DFT results

- Sn-O bond-breaking step in wet etching of SnO (modeled by the Sn(OH)-OSnOH cluster) by liquid water, hydrolytic cleavage in neat water with 3 additional explicit waters: ωB97M-V/SMD//B3LYP-D4 (remark: this method missed its lab check; no saddle was found, so a constrained structure stands in for it; includes the metal's uptake of water; the metal may hold too few waters; forms with a further bridge, which can be much lower, were left out) Gibbs free energy of activation for Sn–O bond cleavage at 25 °C relative to the separated reactants -52.9 kJ mol⁻¹
- the aqueous oxidation of the Si-Si bond of SiH2(SiH3)-SiH3 (a cluster model of silicon) by H2O2 with HCl, 3 further explicit waters, etchant at 1 mol/L, its parts already together, one-step oxidation: ωB97M-V/SMD//B3LYP-D4 (remark: this method missed its lab check) Gibbs energy of the transition state relative to the separated reactants (2 Si-O bonds form, Si-Si breaks, O-O breaks and 2 H transfers, 25 °C) 133.3 kJ mol⁻¹